Computed values

In$_{5}$TlBi$_{6}$ (space group P$\bar{4}$m2); r2SCAN; calculated band gap: 0.00 eV
PtReS4 (space group P2/m), at 4 GPa; rev-vdW-DF2; calculated band gap: 0.00 eV